Calculated properties

Sb incorporated on the Ge sublattice in SiGeN2O in P2_1, No. 4 (1 in 6) was studied in WC, where its calculated widest band gap in the vicinity of the Fermi level equals 1.479 eV and its calculated HOMO-LUMO energy gap ΔEHL equals 0.293 eV.
Within DFT-HSE06, Rb2MnS2 in Ibam, No. 72 (remark: not the ground state) is found to have a calculated widest band gap in the vicinity of the Fermi level of 2.833 eV, a calculated HOMO-LUMO energy gap ΔEHL of 2.833 eV and a largest atomic spin magnetic moment of 4.308 Bohr magnetons.
Ge3Si5 in Pmm2, No. 25 was studied in DFT-r2SCAN, where its calculated widest band gap in the vicinity of the Fermi level equals 0.602 eV and its calculated HOMO-LUMO energy gap ΔEHL equals 0.602 eV.
W2S3Se in P3m1, No. 156 was studied in HSE03, where its calculated widest band gap in the vicinity of the Fermi level equals 1.178 eV and its calculated HOMO-LUMO energy gap ΔEHL equals 1.178 eV.
Within DFT-HSE06, SnGe3Si2N8 in Pm, No. 6 is found to have a calculated widest band gap in the vicinity of the Fermi level of 3.772 eV and a calculated HOMO-LUMO energy gap ΔEHL of 3.772 eV.
Within HSE06+D3(BJ)-ATM, Ge incorporated on the Al sublattice in LaYAl2O6 in R32, No. 155 (1 in 8) is found to have a calculated widest band gap in the vicinity of the Fermi level of 5.929 eV and a calculated HOMO-LUMO energy gap ΔEHL of 0.000 eV.
GaAl6As7 in Cm was studied in DFT-HSE06, where its calculated widest band gap in the vicinity of the Fermi level equals 2.046 eV and its calculated HOMO-LUMO energy gap ΔEHL equals 2.046 eV.
A neutral Ga-on-Sc antisite (site 1 of 2) in Sc2InGaO6 in R3, No. 146 (40-atom cell) was studied in vdW-DF-cx, where its calculated widest band gap in the vicinity of the Fermi level equals 3.056 eV and its calculated HOMO-LUMO energy gap ΔEHL equals 3.056 eV.
Within DFT (LDA), a neutral Na-site vacancy in NaLaOSe in R3m, No. 160 (28-atom cell) is found to have a calculated widest band gap in the vicinity of the Fermi level of 1.745 eV and a calculated HOMO-LUMO energy gap ΔEHL of 0.000 eV.
A neutral O-site vacancy (site 3 of 3) in theta-alumina in C2/m, No. 12 (30-atom cell) was studied in DFT-PBE, where its calculated widest band gap in the vicinity of the Fermi level equals 3.376 eV and its calculated HOMO-LUMO energy gap ΔEHL equals 3.376 eV. As measured, undoped Al2O3 (θ, C2/m) has a band gap of 7.4 eV.
H incorporated on the O sublattice (next to 2 Ti) in Ti3SiO8 in P-4m2, No. 115 (1 in 16) was studied in DFT-PBEsol, where its calculated widest band gap in the vicinity of the Fermi level equals 3.324 eV and its calculated HOMO-LUMO energy gap ΔEHL equals 0.000 eV.
Ba substituting for Pb in PbF2 in Fm-3m (1 in 8) was studied in DFT-r2SCAN, where its calculated widest band gap in the vicinity of the Fermi level equals 5.125 eV and its calculated HOMO-LUMO energy gap ΔEHL equals 5.125 eV. In the lab, undoped PbF2 (cubic, Fm-3m) shows a band gap of 5.0 eV.
Within DFT-PBE, Zn4TeSe3 in P-43m, No. 215 is found to have a calculated widest band gap in the vicinity of the Fermi level of 0.942 eV and a calculated HOMO-LUMO energy gap ΔEHL of 0.942 eV.
A neutral Al-on-Ga antisite in Ga2AlAs3 in Imm2, No. 44 (30-atom cell) was studied in DFT-HSE06, where its calculated widest band gap in the vicinity of the Fermi level equals 1.859 eV and its calculated HOMO-LUMO energy gap ΔEHL equals 1.859 eV.
In3Ga9Te2SeS9 in P31m, No. 157 was studied in DFT-HSE06, where its calculated widest band gap in the vicinity of the Fermi level equals 1.757 eV and its calculated HOMO-LUMO energy gap ΔEHL equals 1.757 eV.
Within HSE06@PBE, WMo3S7Se in P3m1 (remark: doubtful: the step to a band edge, which was taken from another method's bands, may not hold here) is found to have a calculated widest band gap in the vicinity of the Fermi level of 1.098 eV and a calculated HOMO-LUMO energy gap ΔEHL of 1.098 eV.